DFT results

| compound | symmetry | case | theory | remark | substitution energy [eV] |
|---|---|---|---|---|---|
| ordered K0.5Na0.5C | Pnma | Rb-for-K substitution, substituted fraction x = 1/8 | r2SCAN meta-GGA | - | 0.13 |
| chalcopyrite zinc germanium phosphide | #122 | Si replacing Zn (Si$_{Zn}$), 1 in 8 | r2SCAN meta-GGA | doubtful | 2.19 |
| reidite (ZrSiO4) | I41/a | Fe substituting for Si, 1 in 8 | HSE06 hybrid DFT | - | 5.60 |
| Al$_{4}$RuNbTi$_{2}$ | #47 | Ta replacing Nb (Ta$_{Nb}$), 1 in 4 | r2SCAN meta-GGA | - | 0.24 |
| SnCuPdPt | #119 | Ag replacing Pt (Ag$_{Pt}$), 1 in 8 | r2SCAN+rVV10 | doubtful: it includes the strain energy of another functional's geometry | 1.24 |
| MgRh2Pt | P4/mmm | Pb substituting for Mg, 1 in 8 | mBEEF | doubtful: it includes the strain energy of another functional's geometry | 1.98 |
| lanthanum diphosphide | #9 | Ba replacing La (Ba$_{La}$) (site 3 of 4), 1 in 8 | vdW-DF2 | doubtful: it includes the strain energy of another functional's geometry | 1.32 |
| Pd$_{3}$NaGe$_{2}$ | #74 | Cd replacing Pd (Cd$_{Pd}$) (site 2 of 2), 1 in 18 | HSE06 hybrid DFT | - | 2.03 |
| dicalcium cuprate | #71 | Na replacing Ca (Na$_{Ca}$), 1 in 10 | r2SCAN+SOC | doubtful: it includes the strain energy of another functional's geometry | 2.99 |
| Cu$_{3}$MgSr$_{2}$As$_{4}$ | #21 | Au replacing Cu (Au$_{Cu}$) (5-fold site), 1 in 9 | PBEsol+D3(BJ) | doubtful: it includes the strain energy of another functional's geometry | 0.32 |
| 4Hc-TaSe2 | P63mc | Hf substituting for Ta (site 1 of 2), 1 in 16 | DFT-LDA | doubtful: it includes the strain energy of another functional's geometry | -0.81 |
| Cu$_{6}$Ag | #139 | Zn replacing Ag (Zn$_{Ag}$), 1 in 5 | SevenNet-0 (machine-learned potential) | - | -0.61 |
| Zn$_{2}$CuPd$_{9}$ | #123 | Ga replacing Zn (Ga$_{Zn}$), 1 in 8 | HSE06 hybrid DFT | - | -0.67 |
| Sn$_{3}$Ti$_{2}$Se$_{10}$ | #2 | Sb replacing Sn (Sb$_{Sn}$) (site 2 of 2), 1 in 6 | HSE06+D3(BJ) | doubtful: it includes the strain energy of another functional's geometry | 0.31 |
| Ag$_{3}$RbSe$_{2}$ | #164 | S replacing Se (S$_{Se}$), 1 in 12 | SOGGA | doubtful: it includes the strain energy of another functional's geometry | -0.10 |
| Ca6YSe8 | I4/mmm | Cd substituting for Ca, 1 in 12 | DFT (PBEsol) | - | 3.37 |
| indium bismuthide | #187 | Sn replacing In (Sn$_{In}$), 1 in 18 | r2SCAN+SOC | doubtful | 0.27 |
| D019 Ti3Sn | P63/mmc | Ni substituting for Sn, 1 in 6 | MACE-MPA-0 (machine-learned potential) | - | 1.28 |
| W$_{3}$Ti | #166 | Re replacing W (Re$_{W}$), 1 in 24 | DFT (PBEsol) | - | -0.49 |
| Nb$_{3}$HfCN$_{2}$ | #5 | Sb replacing Nb (Sb$_{Nb}$) (site 3 of 3), 1 in 15 | N12 | doubtful: it includes the strain energy of another functional's geometry | 4.37 |
| PdHf$_{6}$As$_{2}$ | #157 | Y replacing Hf (Y$_{Hf}$) (4-fold site), 1 in 18 | HSE06 hybrid DFT | - | 0.50 |
| TiSn2PtS8 | P-3m1 | Bi substituting for Sn, 1 in 6 | r2SCAN+D3(BJ) | - | 1.66 |
| antiperovskite AlTi$_{3}$C | - | Sc replacing Ti (Sc$_{Ti}$), 1 in 24 | DFT (PBEsol) | - | 0.28 |
| Ir$_{3}$RuSi$_{2}$ | #26 | Au replacing Ir (Au$_{Ir}$) (next to 6 Ir, 2 Ru and 5 Si), 1 in 12 | HSE06 hybrid DFT | - | 1.60 |